DFT results

monoclinic ZrO2 (P21/c), Nb on Zr's site, charge -1, spin 1, about C1 symmetry, nucleus: Zr with 7 O at 2.07 to 2.26 Å, 3.43 Å from the atom with the most spin / r²SCAN on HSE06 geometries (remark: hardly checked against measurements for such a metal; the isotropic part is numerically unsure by about 3 MHz; the isotropic part lacks core polarization; in a test radical the isotropic part was over 25% off the all-electron value) / ⁹¹Zr isotropic hyperfine coupling constant -2.88 MHz